Within r²SCAN, the Li_Zr defect in monoclinic ZrO2 (P21/c) (charge state -3) (remark: such values missed their lab check, which had only other elements) is found to have a Zr 3d initial-state CLS (binding-energy scale, perfect-crystal reference) of one atom at a distance of 3.0 Å from the defect centre of -0.74 eV, an initial-state chemical shift of the Zr 3d binding energy with respect to the defect-free host, averaged over 2 atoms located 3.4 Å from the center of the defect of -0.71 eV, an initial-state chemical shift of the Zr 3d binding energy with respect to the defect-free host, averaged over 2 atoms located 3.5 Å from the center of the defect of -0.59 eV, a Zr 3d initial-state CLS (binding-energy scale, perfect-crystal reference) of one atom at a distance of 3.6 Å from the defect centre of -0.57 eV and a Zr 3d initial-state CLS (binding-energy scale, perfect-crystal reference) of one atom at a distance of 3.7 Å from the defect centre of -0.76 eV.
The F_O–Si_Hf center in HfZrO4 (Pc) (ferroelectric orthorhombic phase with alternating (001) planes of Hf and Zr, q = -1, at the O site neighboring 2 Hf at 2.13–2.25 Å and 2 Zr at 2.13–2.26 Å) was studied in r²SCAN (remark: such values missed their lab check, which had only other elements), where its Zr 3d initial-state CLS (binding-energy scale, perfect-crystal reference) of one atom at a distance of 2.4 Å from the defect centre equals 0.09 eV, its Zr 3d initial-state CLS (binding-energy scale, perfect-crystal reference) of one atom at a distance of 2.7 Å from the defect centre equals 0.00 eV, its Zr 3d initial-state CLS (binding-energy scale, perfect-crystal reference) of one atom at a distance of 4.2 Å from the defect centre equals -0.37 eV and its Zr 3d initial-state CLS (binding-energy scale, perfect-crystal reference) of one atom at a distance of 5.0 Å from the defect centre equals -0.28 eV.
Within r²SCAN, a vacancy of O next to a vacancy of O in ZrSiO4 (I41/amd) (charge 0) (remark: such values missed their lab check, which had only other elements) is found to have a Zr 3d initial-state CLS (binding-energy scale, perfect-crystal reference) of one atom at a distance of 1.9 Å from the defect centre of -0.73 eV and an initial-state chemical shift of the Zr 3d binding energy with respect to the defect-free host, averaged over 2 atoms located 3.4 Å from the center of the defect of -0.07 eV.